First-principles data

DFT-r2SCAN gives Cu<sub>4</sub>ScSe<sub>4</sub> (P-3m1, trigonal) a theoretical density of 5.95 g/cm^3, a decomposition energy ΔE<sub>d</sub> (compound minus competing phases) of 65 meV atom⁻¹, an atomisation energy per atom of 3.92 eV/atom and a N(E<sub>F</sub>) of 0.34 per eV per atom.
DFT-PBEsol predicts that Hf<sub>3</sub>Os<sub>2</sub>Ag<sub>2</sub> (I4/mmm, tetragonal) has an elastic shear modulus of 72 GPa and a Young's modulus of 192 GPa.